compound; system; functional; remark; log10 prefactor (s⁻¹, incl. ZPE term, 900 °C)
GeSe in non-crystalline form; reaction Ge-Se + HCl → Ge-Cl + H-Se of one molecule with one Ge-Se bond, one reaction site chosen for its low-lying saddle point, scissile bond 2.41 Å, target Ge with a first shell of 1 Se and 3 Ge, leaving Se shared by 2 Ge at an angle of 113°; transition-state theory on r2SCAN+rVV10; "not checked against measurements; a learned potential made the glass; the attacked bond doesn't fully break; no tunnelling or back reaction"; 12.6
amorphous SiOₓ with x = 1.75 (modelled as Si40O70); reaction Si-Si + NH3 → Si-NH2 + H-Si of one molecule with one Si-Si bond, at one 2.35 Å bond picked as typical, with the attacked Si bonded to 3 O and 1 Si, and the leaving Si to 3 O and 1 Si at angles of 102°, 103° and 132° to the bond; transition-state theory on r2SCAN+rVV10; "not checked against measurements; the glass is a bond-switching model; other bonds change too; no tunnelling or back reaction"; 12.4